DFT results

crystal	system	functional	remark	result
amorphous InGaZnO4 of low density (5.53 g/cm³)	O atom (bonded to 1 In, 1 Ga and 2 Zn; 3.38 Å from the defect) at interstitial H (charge -1; as H on metal; nearest metals Zn at 1.6 Å, In at 2.0 Å, Zn at 3.2 Å, Zn at 3.3 Å and In at 3.7 Å)	r²SCAN	such values missed their lab check; a learned potential made the glass; usually not the lowest form at this charge	nuclear quadrupole coupling constant C_Q of ¹⁷O -2.20 MHz; EFG tensor asymmetry 0.84
amorphous indium gallium zinc oxide with an atomic ratio of In:Ga:Zn = 5:1:6	O atom (neighbours Zn at 2.05 Å (which has 5 O), In at 2.12 Å (5 O), In at 2.17 Å (5 O), Zn at 2.19 Å (4 O); 2.44 Å from the defect) at an O vacancy holding two H (charge 0; as two H on metals; the missing O was bonded to 1 In and 3 Zn; nearest metals Zn at 1.9 Å, Zn at 1.9 Å, In at 2.1 Å, Zn at 2.2 Å and In at 3.6 Å)	HSE06 on r2SCAN geometries	such values missed their lab check; a learned potential made the glass	nuclear quadrupole coupling constant C_Q of ¹⁷O -3.27 MHz; EFG tensor asymmetry 0.74
amorphous ternary oxide containing indium and zinc in a mole ratio of 1 to 1	O atom (bonded to 3 In and 1 Zn at 2.00 to 2.35 Å), defect-free, quenched sample 2	LAK on r2SCAN geometries	such values missed their lab check; a learned potential made the glass	nuclear quadrupole coupling constant C_Q of ¹⁷O 1.76 MHz
amorphous indium gallium zinc oxide with an atomic ratio of In:Ga:Zn = 1:3:6	O atom (bonded to 1 In, 1 Ga and 1 Zn; 3.29 Å from the defect) at an O vacancy (charge +2; the missing O was bonded to 1 In and 2 Zn; nearest metals In at 2.3 Å, Zn at 2.6 Å, Zn at 2.9 Å, Zn at 2.9 Å and Zn at 3.1 Å)	LAK on r2SCAN geometries	such values missed their lab check; a learned potential made the glass	nuclear quadrupole coupling constant C_Q of ¹⁷O 5.20 MHz
amorphous ternary oxide containing gallium and zinc in a mole ratio of 1 to 2	O atom (bonded to 1 Ga and 3 Zn; 2.81 Å from the defect) at interstitial H (charge +1; as a hydroxyl; nearest metals Zn at 2.5 Å, Zn at 2.5 Å, Zn at 2.7 Å, Zn at 2.9 Å and Zn at 3.2 Å)	LAK on r2SCAN geometries	such values missed their lab check; a learned potential made the glass; includes a lasting rearrangement of the glass	nuclear quadrupole coupling constant C_Q of ¹⁷O 3.30 MHz
amorphous ternary oxide containing indium and zinc in a mole ratio of 1 to 2	O atom (bonded to 2 In and 1 Zn; 3.51 Å from the defect) at an O vacancy (charge +2; the missing O was bonded to 4 In; nearest metals In at 2.4 Å, In at 2.4 Å, In at 2.5 Å, In at 2.7 Å and Zn at 3.0 Å)	HSE06 on r2SCAN geometries	such values missed their lab check; a learned potential made the glass; the structure isn't a minimum in HSE06	nuclear quadrupole coupling constant C_Q of ¹⁷O 3.56 MHz
amorphous ternary oxide containing indium and gallium in a mole ratio of 1 to 1	O atom (bonded to 2 In and 2 Ga; 2.74 Å from the defect) at interstitial H (charge -1; as H on metal; nearest metals In at 1.9 Å, In at 2.3 Å, In at 2.7 Å, In at 3.2 Å and Ga at 3.4 Å)	LAK on r2SCAN geometries	such values missed their lab check; a learned potential made the glass; usually not the lowest form at this charge	nuclear quadrupole coupling constant C_Q of ¹⁷O -2.27 MHz
amorphous indium gallium zinc oxide with an atomic ratio of In:Ga:Zn = 2:1:2	O atom (bonded to 1 In, 1 Ga and 1 Zn; 2.83 Å from the defect) at an O vacancy holding one H (charge -1; as H on metal; the missing O was bonded to 2 In, 1 Ga and 1 Zn; nearest metals Zn at 1.9 Å, In at 2.0 Å, In at 2.5 Å, Ga at 2.6 Å and Zn at 3.2 Å)	r²SCAN	such values missed their lab check; a learned potential made the glass; metals trap two of the electrons, and in HSE06 such forms are almost never as stable as charge +1	nuclear quadrupole coupling constant C_Q of ¹⁷O 4.79 MHz; EFG tensor asymmetry 0.49
amorphous In-Ga-Zn oxide (In:Ga:Zn = 1:3:2)	O atom (bonded to 1 In, 2 Ga and 1 Zn at 1.87 to 2.39 Å), defect-free, quenched sample 7	r²SCAN	such values missed their lab check; a learned potential made the glass	nuclear quadrupole coupling constant C_Q of ¹⁷O 2.97 MHz; EFG tensor asymmetry 0.71
amorphous indium gallium zinc oxide with an atomic ratio of In:Ga:Zn = 2:1:3	O atom (bonded to 1 Ga and 2 Zn; to 2 Ga and 1 Zn without the defect; 1.61 Å from the defect) at interstitial H (charge -1; as a hydroxyl; nearest metals Ga at 2.4 Å, Zn at 2.5 Å, Zn at 2.5 Å, In at 2.5 Å and Zn at 2.6 Å)	HSE06 on r2SCAN geometries	such values missed their lab check; a learned potential made the glass; it may ionize in a larger cell; metals trap two of the electrons, and in HSE06 such forms are almost never as stable as charge +1; includes a lasting rearrangement of the glass	nuclear quadrupole coupling constant C_Q of ¹⁷O 3.71 MHz
amorphous In-Ga oxide (In:Ga = 1:5)	O atom (bonded to 2 In and 1 Ga at 1.81 to 2.08 Å), defect-free, quenched sample 1	LAK on r2SCAN geometries	such values missed their lab check; a learned potential made the glass	nuclear quadrupole coupling constant C_Q of ¹⁷O 4.44 MHz
amorphous indium gallium zinc oxide with an atomic ratio of In:Ga:Zn = 5:1:3	O atom (bonded to 1 In, 1 Ga and 1 Zn at 1.84 to 2.18 Å), defect-free, quenched sample 4	LAK on r2SCAN geometries	such values missed their lab check; a learned potential made the glass	nuclear quadrupole coupling constant C_Q of ¹⁷O 5.07 MHz
amorphous indium gallium zinc oxide with an atomic ratio of In:Ga:Zn = 3:1:2	O atom (bonded to 1 In, 1 Ga and 2 Zn; 2.85 Å from the defect) at interstitial H (charge -1; as H on metal; nearest metals Zn at 1.8 Å, In at 1.9 Å, In at 2.8 Å, Zn at 3.1 Å and Ga at 3.3 Å)	r²SCAN	such values missed their lab check; a learned potential made the glass; usually not the lowest form at this charge	nuclear quadrupole coupling constant C_Q of ¹⁷O 2.73 MHz; EFG tensor asymmetry 0.85
a-In₂O₃	O atom (bonded to 3 In at 2.03 to 2.13 Å) (the 2nd highest in coupling of 3 such), defect-free, quenched sample 4	LAK on r2SCAN geometries	such values missed their lab check; a learned potential made the glass	nuclear quadrupole coupling constant C_Q of ¹⁷O 4.54 MHz
amorphous In-Ga-Zn oxide (In:Ga:Zn = 1:1:2)	O atom (bonded to 2 In and 1 Ga at 1.85 to 2.22 Å), defect-free, quenched sample 5	LAK on r2SCAN geometries	such values missed their lab check; a learned potential made the glass	nuclear quadrupole coupling constant C_Q of ¹⁷O 5.27 MHz
amorphous indium gallium zinc oxide with an atomic ratio of In:Ga:Zn = 2:1:1	O atom (bonded to 3 In; 2.76 Å from the defect) at interstitial H (charge -1; as a hydroxyl; nearest metals In at 2.6 Å, Zn at 2.6 Å, In at 2.6 Å, In at 2.6 Å and Zn at 2.7 Å)	r²SCAN	such values missed their lab check; a learned potential made the glass; it may ionize in a larger cell; metals trap two of the electrons, and in HSE06 such forms are almost never as stable as charge +1	nuclear quadrupole coupling constant C_Q of ¹⁷O 6.03 MHz; EFG tensor asymmetry 0.46
amorphous indium gallium zinc oxide with an atomic ratio of In:Ga:Zn = 4:2:3	O atom (bonded to 2 In and 1 Ga at 1.82 to 2.11 Å), defect-free, quenched sample 2	r2SCAN with semicore states	such values missed their lab check; a learned potential made the glass	nuclear quadrupole coupling constant C_Q of ¹⁷O 3.99 MHz
amorphous indium gallium zinc oxide with an atomic ratio of In:Ga:Zn = 4:1:1	O atom (bonded to 1 In and 2 Ga; 3.38 Å from the defect) at interstitial H (charge -1; as a hydroxyl; nearest metals In at 2.4 Å, In at 2.4 Å, In at 2.5 Å, In at 2.9 Å and Ga at 3.0 Å)	LAK on r2SCAN geometries	such values missed their lab check; a learned potential made the glass; metals trap two of the electrons, and in HSE06 such forms are almost never as stable as charge +1; includes a lasting rearrangement of the glass	nuclear quadrupole coupling constant C_Q of ¹⁷O 4.83 MHz
amorphous indium gallium zinc oxide with an atomic ratio of In:Ga:Zn = 1:4:1	O atom (bonded to 1 In and 2 Ga; 3.87 Å from the defect) at interstitial H (charge +1; as a hydroxyl; nearest metals Ga at 2.5 Å, Ga at 2.5 Å, Ga at 2.7 Å, Ga at 2.7 Å and Ga at 2.8 Å)	HSE06 on r2SCAN geometries	such values missed their lab check; a learned potential made the glass	nuclear quadrupole coupling constant C_Q of ¹⁷O 5.52 MHz
amorphous Ga2O3	O atom (bonded to 3 Ga; 3.71 Å from the defect) at an O vacancy holding two H (charge +2; as one H on metal and a hydroxyl; the missing O was bonded to 4 Ga; nearest metals Ga at 1.8 Å, Ga at 2.1 Å, Ga at 2.2 Å, Ga at 2.4 Å and Ga at 3.3 Å)	HSE06 on r2SCAN geometries	such values missed their lab check; a learned potential made the glass	nuclear quadrupole coupling constant C_Q of ¹⁷O 6.26 MHz
amorphous indium gallium zinc oxide with an atomic ratio of In:Ga:Zn = 2:2:1	O atom (bonded to 2 In, 1 Ga and 1 Zn; 3.03 Å from the defect) at interstitial H (charge +1; as a hydroxyl; nearest metals Ga at 2.3 Å, Ga at 2.5 Å, Ga at 2.6 Å, In at 2.7 Å and In at 3.5 Å)	r²SCAN	such values missed their lab check; a learned potential made the glass; includes a lasting rearrangement of the glass	nuclear quadrupole coupling constant C_Q of ¹⁷O -3.28 MHz; EFG tensor asymmetry 0.74
amorphous ternary oxide containing indium and zinc in a mole ratio of 1 to 5	O atom (bonded to 1 In and 3 Zn; 3.35 Å from the defect) at interstitial H (charge -1; as a hydroxyl; nearest metals In at 2.3 Å, Zn at 2.4 Å, Zn at 2.5 Å, Zn at 2.5 Å and Zn at 2.6 Å)	HSE06 on r2SCAN geometries	such values missed their lab check; a learned potential made the glass; metals trap two of the electrons, and in HSE06 such forms are almost never as stable as charge +1	nuclear quadrupole coupling constant C_Q of ¹⁷O 5.86 MHz
amorphous In-Ga-Zn oxide (In:Ga:Zn = 10:1:1)	O atom (bonded to 4 In; 3.79 Å from the defect) at an O vacancy holding two H (charge 0; as two H on metals; the missing O was bonded to 3 In and 1 Zn; nearest metals In at 2.1 Å, In at 2.2 Å, Zn at 2.3 Å, In at 3.1 Å and In at 3.2 Å)	r²SCAN	such values missed their lab check; a learned potential made the glass	nuclear quadrupole coupling constant C_Q of ¹⁷O 3.30 MHz; EFG tensor asymmetry 0.61
amorphous ternary oxide containing indium and zinc in a mole ratio of 5 to 1	O atom (bonded to 2 In and 1 Zn; to 3 In and 1 Zn without the defect; 2.62 Å from the defect) at an O vacancy (charge 0; the missing O was bonded to 4 In; nearest metals In at 2.1 Å, In at 2.2 Å, In at 2.6 Å, In at 2.7 Å and Zn at 3.3 Å)	r²SCAN	such values missed their lab check; a learned potential made the glass; the structure isn't a minimum in HSE06	nuclear quadrupole coupling constant C_Q of ¹⁷O 3.53 MHz; EFG tensor asymmetry 0.52